Computed values

- CHCCHCC adsorbed on (110)-oriented, Al/Co-terminated CoAl after prior adsorption of 6.6 O atoms per nm², surface cell area 0.91 nm²: rev-vdW-DF2 (remark: the layer rearranges into a higher form than its reference, and a lower one may exist) shortest C–Co bond length between adsorbate and surface 1.86 angstrom, shortest C–Al bond length between adsorbate and surface 2.04 angstrom, length of the longest C-C bond within the adsorbed species 1.41 angstrom, intra-adsorbate C–H bond length 1.10 angstrom